* the gas-phase dissociative electron attachment e⁻ + WH2Cl3 → WHCl3 + H⁻: CCSD(T)//ωB97X-D3(BJ) (remark: not checked against measurements; a structure keeps a stray imaginary mode) thermochemical threshold at 0 K 1.48 eV
* gas-phase dissociative ionization e⁻ + AlMeCl2 → AlMeCl⁺ + Cl + 2 e⁻: CCSD(T)//ωB97X-D3(BJ) (remark: not checked against measurements) thermochemical threshold at 0 K 12.06 eV
* an O vacancy near the interface of monoclinic ZrO2(001) on amorphous SiO2, 1.5 Å into the monoclinic ZrO2 from interface 1, at a site bonded to 3 Zr: HSE06 (remark: one site in one model; this method missed its lab check) isotropic 91Zr hyperfine splitting constant of the atom bearing the most spin density, in the +1 charge state -113.2 MHz
* amorphous In-Ga-Zn oxide (In:Ga:Zn = 2:1:1), In atom (with a share of the trapped electrons; neighbours O at 2.10, 2.17, 2.24 and 2.35 Å; nearest metal In at 2.91 Å; 3.29 Å from the defect) at interstitial H (charge -1; as a hydroxyl; nearest metals Zn at 2.4 Å, Ga at 2.9 Å, In at 2.9 Å, In at 2.9 Å and In at 3.0 Å): r²SCAN (remark: a learned potential made the glass; it may ionize in a larger cell; metals trap two of the electrons, and in HSE06 such forms are almost never as stable as charge +1) increase in s-electron count within the atomic sphere relative to the same atom without the defect 0.08
* OH-terminated 4H-SiC(0001) (one OH per surface Si atom), surface O atom (bonded to H and Si, and to Zr of the adsorbate; donating an H bond to O; level with the adsorbate-free surface's top heavy atom; one of 2 alike) beside reacted Zr(NMe2)4 (turned into C8H26N4Zr (with H2 from the slab, on O)), coverage = 1.02/nm2: r²SCAN+rVV10 (remark: an idealized termination; other products may be lower) O-H bond distance 0.97 Å, O-Si bond distance 1.68 Å, surface–adsorbate O–Zr bond length 2.77 Å, H···A contact length of the donated hydrogen bond (A = O) 2.07 Å
* α-GeSe (No. 62), interstitial Ni atom (Ni_i): r²SCAN+rVV10 with HSE06 band edges (remark: a lower state may be missing; a further charge may be stable) lowest stable defect charge state 0.00 e
* atomic Cl adsorbed on bare cubic TaN(100), distorted, adsorbate loading of 0.65 per nm²: r²SCAN+rVV10 (remark: this method missed its lab check; the thin slab distorts; the surface is metastable, as it has a lower form) electronic adsorption energy ΔE_ads, exothermic negative -4.56 eV, energy of adsorption from half an isolated Cl2 molecule -3.26 eV
* amorphous oxide with a metal composition of In:Ga:Zn = 2:1:2, Zn atom (bonded to 5 O; to 4 O without the defect; 2.52 Å from the defect) at interstitial H (charge -1; as a hydroxyl; nearest metals Zn at 2.5 Å, In at 2.7 Å, Ga at 2.7 Å, Ga at 2.9 Å and Ga at 3.0 Å): r²SCAN (remark: such values missed their lab check; a learned potential made the glass; it may ionize in a larger cell; metals trap two of the electrons, and in HSE06 such forms are almost never as stable as charge +1; includes a lasting rearrangement of the glass) ⁶⁷Zn quadrupole coupling constant (C_Q) -16.5 MHz, asymmetry parameter of the nuclear quadrupole interaction 0.30
* rock-salt ZrN (Fm-3m), C migration by the interstitial mechanism, path: the lowest for long-range travel: GGA-PBEsol (remark: not checked against measurements) lowest principal value of the elastic dipole difference, saddle point minus orientation-averaged ground state (positive = expansive) -2.2 eV, middle eigenvalue of ΔP = P_saddle − ⟨P_ground state⟩, with ⟨ ⟩ the average over orientations (positive for lattice expansion) 2.3 eV, largest eigenvalue of ΔPij = Pij(saddle) − ⟨Pij(ground state)⟩ averaged over orientations (positive for lattice expansion) 2.3 eV
* Cu2O(100) with a bridging OH density of 5.6 nm⁻², as a model of the native oxide on Cu, reaction Ru(tmm)(CO)3 → Ru(tmm)(CO)2* + CO (Ru(tmm)(CO)3 = tricarbonyl(trimethylenemethane)ruthenium) at a full inhibitor layer of (dimethylamino)trimethylsilane (bound by SiMe3(NMe2) + H* → SiC3H9* + C2H7N; 2.8 per nm²), less one molecule per cell,, at a gas pressure of 10 Pa, in a 1.43 nm² simulation cell: transition-state theory on rev-vdW-DF2//r²SCAN+rVV10 (remark: not checked against measurements; with estimated vibrations) Arrhenius activation energy of the reaction from the adsorbed state at 250 °C 1.99 eV, log10 of the first-order rate constant for reaction of the adsorbed species, in s⁻¹, at 250 °C -7.4, log10(k_−1/s⁻¹) for the reverse step at 250 °C 9.2, log10 of the reactive sticking probability at 250 °C -20.4
* Cd2Sr (No. 74), r2SCAN-optimized geometry with lattice parameters a < b < c: LAK ⟨vF⟩ 6.10 ×10⁵ m/s
* amorphous Al2O3 with 7.2 OH groups/nm², surface Al atom (bonded to 5 O, and to O of the adsorbate; 1.9 Å below the adsorbate-free surface's top heavy atom) beside intact adsorbed tBuCOOH, coverage = 0.90/nm2: r²SCAN ΔSCF on r²SCAN+rVV10 geometries (remark: one small patch, and a learned potential made the glass; the surface is metastable, as it has a lower form) Al 2p3/2 binding energy shift relative to the substrate peak 0.81 eV, Al 2p3/2 CLS in the initial-state approximation, relative to the substrate peak 0.70 eV, final-state contribution to the Al 2p3/2 core-level shift relative to the substrate peak 0.11 eV